First-principles data

LDA (VWN) predicts that a phosphorus-for-sulfur substitution (P(S)) (next to 3 V) in trigonal WVS2Se2 (P3m1, trigonal) (25% P) has a density of states N(E) averaged over approximately E_F ± 0.4 eV of 0.408 states/eV per atom.
r2SCAN predicts that cubic Si7C (P-43m, cubic) has a density of states N(E) averaged over approximately E_F ± 0.4 eV of 0.065 states/eV per atom, a Γ-point frequency of the computational cell's topmost phonon branch of 592.2 cm^-1 and a ΔH_mix from the Fd-3m end members C and Si of 170.3 meV per atom.
PBEsol gives a neutral oxygen interstitial defect (O(i)) in cubic Zr3Cu2Zn (Fd-3m, cubic) (24-atom cell) a density of states N(E) averaged over approximately E_F ± 0.4 eV of 0.942 states/eV per atom.
In the lab, Co2MnGa (Fm-3m) shows an ordered moment of 3 μB (L21, for Mn). r2SCAN predicts that Heusler Co2MnGa (Fm-3m) has a density of states N(E) averaged over approximately E_F ± 0.4 eV of 0.728 states/eV per atom, a spin polarization near the Fermi level of 16.17 % and a highest spin moment of any atom of 2.885 μB.
PBEsol predicts that a neutral titanium monovacancy (V(Ti)) in tetragonal ordered Hf0.5Ti0.5C (P4/mmm, tetragonal) (32-atom cell) has a density of states N(E) averaged over approximately E_F ± 0.4 eV of 0.266 states/eV per atom.
PBE predicts that a titanium-for-scandium substitution (Ti(Sc)) in orthorhombic ScTaB4 (Pmmm, orthorhombic) (1 in 4) has a density of states N(E) averaged over approximately E_F ± 0.4 eV of 0.150 states/eV per atom.
rSCAN predicts that cubic niobium monocarbide (remark: doubtful) has a density of states N(E) averaged over approximately E_F ± 0.4 eV of 0.354 states/eV per atom.
SCAN gives trigonal SnGe2 (P3m1, trigonal) a density of states N(E) averaged over approximately E_F ± 0.4 eV of 0.085 states/eV per atom.
revPBE gives a two-dimensional (2D) nanosheet of B2CTe (remark: doubtful) a density of states N(E) averaged over approximately E_F ± 0.4 eV of 0.224 states/eV per atom.
PBE gives a bismuth-for-selenium substitution (Bi(Se)) (next to 2 Hf and 1 Ta) in a sheet of HfTaSe4 (6.25% Bi) a density of states N(E) averaged over approximately E_F ± 0.4 eV of 0.386 states/eV per atom.
PBEsol gives trigonal HfZr2W3N6 (P3, trigonal) a density of states N(E) averaged over approximately E_F ± 0.4 eV of 0.149 states/eV per atom and an energy of mixing ΔE_mix (reference states: ZrWN2 and HfWN2, both in space group P3) of 5.406 meV per atom.
r²SCAN+D3(BJ) gives an arsenic-for-selenium substitution (As(Se)) in monoclinic ZrSnS2Se2 (P2/m, monoclinic) (1 in 8) a density of states N(E) averaged over approximately E_F ± 0.4 eV of 0.173 states/eV per atom.